At the r²SCAN+D3(BJ) level, Cd4SeTe3 in Pmm2, No. 25 shows a bulk modulus of 45 GPa.